First-principles data

We ran GGA-PBEsol on LaOH (R-3m) and found that its total (electronic + ionic) dielectric constant is 15.5.
When Hf1 N6 Nb2 Ti2 Zr1 (Amm2, #38) is calculated with HSE12s (remark: doubtful: the cell and its end members may not have kept one structure), the ΔH_mix relative to ZrTiNbN3 (I4mm) and HfTiNbN3 (I4mm) is 0.214 meV atom⁻¹.
When Mg7 S3 Se1 Te3 (R3m, #160) is calculated with HSE06, the E_form is -1.26 eV per atom.
When Ge2 N1 Sc2 Y2 (I4/mmm, #139) is calculated with r²SCAN, the bulk resistivity at room temperature is 111.0 uOhm cm.